DFT results

r2SCAN+rVV10 predicts that TiBi in P4/nmm has an average energy of a set of vacancies of 1.66 eV. r²SCAN predicts that BaAg5In in I-4m2 has an average energy of a set of vacancies of 0.73 eV. r²SCAN predicts that GdCd5 in Cmmm has an average energy of a set of vacancies of 0.73 eV. r²SCAN gives KRh4Ge6 in I-42m an average energy of a set of vacancies of 1.44 eV. r²SCAN predicts that skutterudite FeSb3 has an average energy of a set of vacancies of 1.93 eV. r²SCAN gives Ni2GaGe3 in C2221 an average energy of a set of vacancies of 0.98 eV. r²SCAN gives phi-AgIn2 an average energy of a set of vacancies of 0.56 eV. r²SCAN gives Sc5Cu2 in C2/c an average energy of a set of vacancies of 1.30 eV. r²SCAN predicts that Heusler Co2TiGa has an average energy of a set of vacancies of 1.54 eV. r²SCAN gives MgNiAl4 in Pmma an average energy of a set of vacancies of 0.88 eV. r²SCAN predicts that Ba2Ni in C2/m has an average energy of a set of vacancies of 1.07 eV. r²SCAN predicts that Tm3Cu4Si4 in Immm has an average energy of a set of vacancies of 1.98 eV. r2SCAN+rVV10 gives Tb2NiBi4 in P-4m2 an average energy of a set of vacancies of 0.96 eV. r²SCAN predicts that MgCu2 Laves phase has an average energy of a set of vacancies of 1.23 eV. GGA-PBEsol predicts that URu2Zn in P4/mmm has an average energy of a set of vacancies of 1.68 eV. GGA-PBEsol predicts that Ta3Ge2 in P4/mbm has an average energy of a set of vacancies of 0.73 eV. r²SCAN gives CrAl7 in Fm-3m an average energy of a set of vacancies of 0.49 eV. r²SCAN gives MnCo5Al4 in P4/mmm an average energy of a set of vacancies of 1.61 eV. r²SCAN predicts that Y5Pt2Bi in I4/mcm has an average energy of a set of vacancies of 1.07 eV. r2SCAN+rVV10 predicts that La4CoCu3 in Pmm2 has an average energy of a set of vacancies of 0.93 eV. r²SCAN gives Ti4Fe4Si7 in I4/mmm an average energy of a set of vacancies of 1.56 eV. r²SCAN predicts that CaLa2Sb2 in I4/mmm has an average energy of a set of vacancies of 1.03 eV. r²SCAN gives Ni3Ge2 in R-3m an average energy of a set of vacancies of 1.15 eV. r²SCAN predicts that L10 PdAg in P4/mmm has an average energy of a set of vacancies of 1.19 eV. r²SCAN gives CaYAl4 in F-43m an average energy of a set of vacancies of 1.48 eV. r²SCAN gives B2 GdRh an average energy of a set of vacancies of 1.50 eV. r²SCAN gives Mn5Ga3 in P4/mmm an average energy of a set of vacancies of 1.16 eV. LDA gives LaPd2Pt3 in P6/mmm an average energy of a set of vacancies of 1.83 eV. r²SCAN gives NaNi2Al in P63/mmc an average energy of a set of vacancies of 1.37 eV. GGA-PBEsol predicts that TiCoSi in Pnma has an average energy of a set of vacancies of 2.50 eV. r²SCAN gives CaNi2Si2 in I4/mmm an average energy of a set of vacancies of 1.87 eV. r²SCAN gives CaCo2Si3 in Cmcm an average energy of a set of vacancies of 1.26 eV.